Calculated properties

Calculations on orthorhombic TaW<sub>3</sub> intermetallic (space group Cmcm, no. 63) with DFT-r2SCAN yield an E<sub>form</sub> of -0.09 eV atom⁻¹.
With vdW-DF-cx, we obtain for rhombohedral SbScO<sub>3</sub> (space group R3m, no. 160) an E<sub>form</sub> of -2.52 eV atom⁻¹.
With DFT-r2SCAN, we obtain for In3Ga2AsBi4 (space group Imm2) an E<sub>form</sub> of -0.09 eV atom⁻¹.
With DFT (LDA), we obtain for rhombohedral copper sulfide Cu<sub>3</sub>S<sub>2</sub> (space group R32, no. 155) an E<sub>form</sub> of -0.24 eV atom⁻¹.
Calculations on trigonal Hf<sub>2</sub>N<sub>2</sub>Se (space group P-3m1, no. 164) with RPA@r²SCAN yield an E<sub>form</sub> of -1.76 eV atom⁻¹.
With DFT-PBEsol, we obtain for tetragonal copper indium aluminum telluride CuIn<sub>4</sub>AlTe<sub>8</sub> (space group P-42m, no. 111) an E<sub>form</sub> of -0.27 eV atom⁻¹.
With revTPSS, we obtain for rhombohedral barium ruthenium lead oxide BaRuPb<sub>2</sub>O<sub>6</sub> (space group R-3, no. 148) (remark: doubtful: it includes the strain energy of another functional's geometry) an E<sub>form</sub> of -1.32 eV atom⁻¹.
Calculations on Ru3Si2 (space group P-3m1) with SCAN yield an E<sub>form</sub> of -0.39 eV atom⁻¹.